DFT results

| compound | space group | theory | calculated band gap with spin-orbit coupling [eV] |
|---|---|---|---|
| Al7V24SbO72 | P-1 | HSE06 hybrid DFT | 2.03 |